{"formula": "SnGeSi", "sg": "P3m1", "case": "Ga on the Ge site (Ga(Ge)) (next to 3 Ge and 1 Sn), substituted fraction x = 1/8", "xc": "PBEsol", "substitution energy [eV]": 0.04}
{"formula": "HfPtSi", "sg": "Pnma", "case": "neutral vacant Hf site (Va(Hf)), 24-site supercell, all Δμ = 0 relative to the elemental phases", "xc": "PW91", "remark": "doubtful: it includes the strain energy of another functional's geometry", "formation energy [eV]": 3.52}
{"formula": "MgCuSe₂", "sg": "Pmn2₁", "case": "(100) facet, film 8.0 angstroms in thickness", "xc": "PET-MAD-S 1.6 (machine-learned potential)", "surface energy [J/m2]": 0.42}
{"formula": "IrPtGeSi", "sg": "Pmc2₁", "case": "(010) facet, film 6.1 angstroms in thickness", "xc": "r2SCAN+SOC", "density of states within about 0.2 eV of the Fermi level [states/eV per atom]": 0.281}